Q: What does r2SCAN molecular dynamics give for a primary knock-on nitrogen atom in Si₃N₄ (β-Si₃N₄ type, primary knock-on atom on a 3-fold axis with 3 bonds to Si, simulation cell of 182 atoms at 0 K, initial velocity along [-0.01 0.26 -0.26 -1], at 64° to the vector to a bonded neighbour, aimed 1.5 Å off the N atom 2.4 Å ahead, one run at a recoil energy of 17.2 eV)?
A: The elapsed time t at peak PE is 43.2 fs, the displacement of the primary knock-on atom from its lattice site at maximum potential energy is 2.74 angstrom, the minimum N–N distance reached in the cell is 1.46 angstrom, the d_min(N–Si) reached in the cell is 1.50 angstrom and the minimum Si–Si distance reached in the cell is 2.41 angstrom.